First-principles data

According to GW (G0W0 from PBE), KCl has a calculated min. direct gap of 8.118 eV. In the lab, it shows a band gap of 8.4 eV (rocksalt).
At the PBE level, IrCoMo$_6$ (space group Pm$\bar{3}$) (-0.75% (111) biaxial strain) shows a unit-cell edge length a of 4.933 Å, a density of 11.44 g/cc, an avg. NN distance r$_{NN}$ of 2.509 Å, a shortest Ir–neighbor distance in the first coordination shell of 2.758 Å, a d$_{max}$ from Ir to its first coordination shell of 2.775 Å and a strain perpendicular to the (111) plane of 0.842 %.